Formula; Space group; System; Functional; Workfunction [eV]
(100)-oriented FeSi-type PdAl surface; -; -; r2SCAN meta-GGA; 4.38
Pt4Si; Cmmm; (131) surface; r2SCAN meta-GGA; 5.48
(10-11)-oriented Ca2Pd6Si surface; R-3m; -; r2SCAN meta-GGA; 4.08
(100)-oriented α-NbO2 surface; I41/a; -; r2SCAN meta-GGA; 3.89
(10-11)-oriented Ti4CoBe3 surface; R-3m; -; r2SCAN meta-GGA; 3.88
Cu3Ga2Al2; P4/mmm; (103) surface; r2SCAN meta-GGA; 4.41
(0001)-oriented Sc3HfHgB7 surface; P-31m; -; r2SCAN meta-GGA; 4.30
(100)-oriented NaNb2O4 surface; Pnnm; -; r2SCAN meta-GGA; 1.57
(010)-oriented Ho3Pt surface; Pnma; -; r2SCAN meta-GGA; 2.95
Rb7Sc6O12; P-62m; (0001) surface; r²SCAN+rVV10; 2.78
(001)-oriented NbAs surface; Pmmn; -; r2SCAN meta-GGA; 5.33
Sc2HfTaOs4; R-3m; (10-11) surface; r2SCAN meta-GGA; 3.41